Simulation summary

Calculations on hexagonal Ta5Si3N in P6_3/mcm, No. 193 with r2SCAN meta-GGA yield a crystal density of 12.93 g/cc, an E_hull (compound itself excluded from the hull) of 57 meV/atom, a cohesive energy per atom of 7.26 eV per atom and a N(EF) of 0.33 per eV per atom.

Calculations on hexagonal ThAu2 in P6/mmm, No. 191 with r2SCAN meta-GGA yield a crystal density of 15.24 g/cc, an E_hull (compound itself excluded from the hull) of -62 meV/atom, a cohesive energy per atom of 5.04 eV per atom and a N(EF) of 0.53 per eV per atom.

Calculations on RbPtAs in P21/c with r2SCAN meta-GGA yield a crystal density of 7.01 g/cc, an E_hull (compound itself excluded from the hull) of -76 meV/atom, a cohesive energy per atom of 3.73 eV per atom and a N(EF) of 0.21 per eV per atom.

Calculations on tetragonal BaMnFeAs2 in I-4m2, No. 119 with r2SCAN meta-GGA yield a crystal density of 5.90 g/cc, an E_hull (compound itself excluded from the hull) of 51 meV/atom, a cohesive energy per atom of 3.92 eV per atom and a N(EF) of 0.43 per eV per atom.